{"formula": "Ti2VSn", "sg": "No. 123", "xc": "DFT-PBEsol", "Debye temperature (elastic) [K]": 393.9}
{"formula": "Ti2N2S", "sg": "No. 36", "xc": "DFT-PBEsol", "Debye temperature (elastic) [K]": 335.7}
{"formula": "Sc3ZrO", "sg": "No. 8", "xc": "DFT-r2SCAN", "Debye temperature (elastic) [K]": 409.6}
{"formula": "In2AlNP2", "sg": "No. 44", "xc": "MACE-MPA-0 (machine-learned potential)", "Debye temperature (elastic) [K]": 315.2}
{"formula": "Cs2ZnSnTe4", "sg": "No. 121", "xc": "DFT-PBEsol", "Debye temperature (elastic) [K]": 128.0}
{"formula": "Y6RuRh5", "sg": "No. 65", "xc": "DFT-PBEsol", "Debye temperature (elastic) [K]": 286.2}
{"formula": "Zn2InAsN4", "sg": "No. 31", "xc": "PET-MAD-S 1.6 (machine-learned potential)", "Debye temperature (elastic) [K]": 502.9}
{"formula": "BaAgBiS3", "sg": "No. 11", "xc": "DFT-PBEsol", "Debye temperature (elastic) [K]": 229.5}